DFT results

At the HSE06 hybrid DFT level, hexagonal Hf2N2Se [P63/mmc, no. 194] shows a calculated band gap of 1.5 eV.
According to HSE06 hybrid DFT, monoclinic RbBaBO3 [C2/m, no. 12] has a calculated band gap of 4.9 eV.